Within G0W0 from r²SCAN (with r²SCAN's spin-orbit coupling added), orthorhombic ZnCd2Te2Se (Cmc21) is found to have a minimum vertical band gap from one-shot GW with spin-orbit coupling of 1.90 eV and a theoretical difference between the direct and fundamental band gaps (G0W0+SOC) of 0.00 eV. MgHg2Se3 (Imm2) was studied in G0W0 from r²SCAN (with r²SCAN's spin-orbit coupling added), where its minimum vertical band gap from one-shot GW with spin-orbit coupling equals 0.96 eV and its theoretical difference between the direct and fundamental band gaps (G0W0+SOC) equals 0.00 eV. cubic Pb2Rb2O3 (I213) was studied in G0W0 from r²SCAN (with r²SCAN's spin-orbit coupling added), where its minimum vertical band gap from one-shot GW with spin-orbit coupling equals 2.56 eV and its theoretical difference between the direct and fundamental band gaps (G0W0+SOC) equals 0.00 eV. monoclinic Hg2PbI6 (C2/c) was studied in G0W0 from r²SCAN (with r²SCAN's spin-orbit coupling added), where its minimum vertical band gap from one-shot GW with spin-orbit coupling equals 2.93 eV and its theoretical difference between the direct and fundamental band gaps (G0W0+SOC) equals 0.20 eV. Within G0W0 from r²SCAN (with r²SCAN's spin-orbit coupling added), Cs2AgTaS4 (Fddd) is found to have a minimum vertical band gap from one-shot GW with spin-orbit coupling of 4.39 eV and a theoretical difference between the direct and fundamental band gaps (G0W0+SOC) of 0.21 eV. rhombohedral LaNaSe2 (R-3m) was studied in G0W0 from r²SCAN (with r²SCAN's spin-orbit coupling added), where its minimum vertical band gap from one-shot GW with spin-orbit coupling equals 3.90 eV and its theoretical difference between the direct and fundamental band gaps (G0W0+SOC) equals 0.63 eV. Within G0W0 from r²SCAN (with r²SCAN's spin-orbit coupling added), orthorhombic CdMg2Se3 (Cmc21) is found to have a minimum vertical band gap from one-shot GW with spin-orbit coupling of 3.48 eV and a theoretical difference between the direct and fundamental band gaps (G0W0+SOC) of 0.00 eV. monoclinic HgBa2I6 (P21/c) was studied in G0W0 from r²SCAN (with r²SCAN's spin-orbit coupling added), where its minimum vertical band gap from one-shot GW with spin-orbit coupling equals 3.17 eV and its theoretical difference between the direct and fundamental band gaps (G0W0+SOC) equals 0.01 eV. Within G0W0 from r²SCAN (with r²SCAN's spin-orbit coupling added), rhombohedral ordered Cd0.4Zn0.6S (R3m) is found to have a minimum vertical band gap from one-shot GW with spin-orbit coupling of 2.68 eV and a theoretical difference between the direct and fundamental band gaps (G0W0+SOC) of 0.00 eV. Within G0W0 from r²SCAN (with r²SCAN's spin-orbit coupling added), orthorhombic ZnBa2As2 (Ibam) is found to have a minimum vertical band gap from one-shot GW with spin-orbit coupling of 1.44 eV and a theoretical difference between the direct and fundamental band gaps (G0W0+SOC) of 0.12 eV. monoclinic HfO2 was studied in G0W0 from r²SCAN (with r²SCAN's spin-orbit coupling added), where its minimum vertical band gap from one-shot GW with spin-orbit coupling equals 6.27 eV and its theoretical difference between the direct and fundamental band gaps (G0W0+SOC) equals 0.07 eV. Within G0W0 from r²SCAN (with r²SCAN's spin-orbit coupling added), orthorhombic Cd2MgSe3 (Cmc21) is found to have a minimum vertical band gap from one-shot GW with spin-orbit coupling of 2.56 eV and a theoretical difference between the direct and fundamental band gaps (G0W0+SOC) of 0.00 eV. Within G0W0 from r²SCAN (with r²SCAN's spin-orbit coupling added), monoclinic ordered BeSnAs1.5P0.5 (C2) is found to have a minimum vertical band gap from one-shot GW with spin-orbit coupling of 1.63 eV and a theoretical difference between the direct and fundamental band gaps (G0W0+SOC) of 0.20 eV. Within G0W0 from r²SCAN (with r²SCAN's spin-orbit coupling added), orthorhombic ZnNa2Br4 (Pnma) is found to have a minimum vertical band gap from one-shot GW with spin-orbit coupling of 6.51 eV and a theoretical difference between the direct and fundamental band gaps (G0W0+SOC) of 0.00 eV. Within G0W0 from r²SCAN (with r²SCAN's spin-orbit coupling added), monoclinic Pb2Tl2Se3 (C2/m) is found to have a minimum vertical band gap from one-shot GW with spin-orbit coupling of 0.98 eV and a theoretical difference between the direct and fundamental band gaps (G0W0+SOC) of 0.30 eV. Within G0W0 from r²SCAN (with r²SCAN's spin-orbit coupling added), elpasolite Cs2NaYBr6 (Fm-3m) is found to have a minimum vertical band gap from one-shot GW with spin-orbit coupling of 7.07 eV and a theoretical difference between the direct and fundamental band gaps (G0W0+SOC) of 0.00 eV.